Simulation summary

| compound | symmetry | functional | result |
|---|---|---|---|
| Rb3CuC4 | I4/mmm | hybrid DFT (HSE06) | calculated smallest direct band-gap energy E_g,dir 3.59 eV; ρ_calc 2.55 g cm⁻³; energy above the lowest-energy combination of other phases 345 meV atom⁻¹ |
| Lu2MgTiO6 | P21/c | hybrid DFT (HSE06) | calculated smallest direct band-gap energy E_g,dir 5.16 eV |